DFT results

binary-encounter-Bethe (BEB) theory on Hartree-Fock orbitals with an ωB97M-V threshold run on gaseous Mg(OH)(OiPr), name: hydroxo(isopropoxo)magnesium (remark: not checked against measurements) finished: total electron-impact ionization cross section at the peak = 14.3 Å², E(σ_max) for electron-impact ionization = 78 eV
r2SCAN+rVV10//rev-vdW-DF2 run on reaction Ru(Cp)* + O* → Ru* + cyclo[CH(O)CHCHCHCH]* on Ru(10-11) (remark: this method puts whole depositions too far uphill) finished: ΔE_rxn (species adsorbed separately) = 1.12 eV
r2SCAN on HSE06 geometries run on ordered Hf0.5Zr0.5O2 (Pc), silicon dopant on a hafnium site, polar orthorhombic phase, Hf and Zr in alternate (001) planes, charge -1, spin 1/2, about C1 symmetry, nucleus: Hf with 7 O at 2.11 to 2.26 Å, 3.28 Å from the atom with the most spin (remark: the isotropic part lacks core polarization) finished: A_iso(¹⁷⁷Hf) = 10.2 MHz, ¹⁷⁷Hf dipolar HFC A_dip (A∥ = A_iso + 2A_dip) = 0.76 MHz
HSE06 on r2SCAN+rVV10 geometries run on an SnS-type monolayer of SnS, at -1% biaxial strain, relaxed from a polar start (remark: not checked against measurements) finished: 2D in-plane polarisation = 333 pC/m, effective charge per metal atom averaged over the polar displacement = 4.4 e
HSE06 run on beta-Ga2O3 (C2/m), As on O's site, on the O site with 3 Ga neighbours at a mean 1.87 Å, net spin 0 μB at charge +1 and 1 μB at charge 0, in a metastable form at charge 0 (remark: one charge is never the lowest (negative U)) finished: (+1/0) defect level above the top of the valence band = 3.69 eV, (+1/0) defect level below the bottom of the conduction band = 0.52 eV
ωB97M-V//ωB97X-D3(BJ) run on the gas-phase dissociation TaCl5(NMe3) → TaCl4(NMe3) + Cl (remark: not checked against measurements) finished: 0 K bond dissociation energy = 3.37 eV
PBEsol on r2SCAN geometries run on Ir interstitial in hydrogenated amorphous silicon carbonitride (a-SiCN:H, 39 at.% H), EF = E_CBM − Eg/2 (remark: not checked against measurements; the glass is a bond-switching model) finished: most stable charge state = 0.00 e
rev-vdW-DF2 run on reaction cyclo[CH2CH2CH2CH2CHCH]* → cyclo[CH2CH2CH2CHCHCH]* + H* on Al-terminated γ-TiAl(110) (remark: not checked against measurements) finished: ΔE_rxn (species adsorbed separately) = -0.16 eV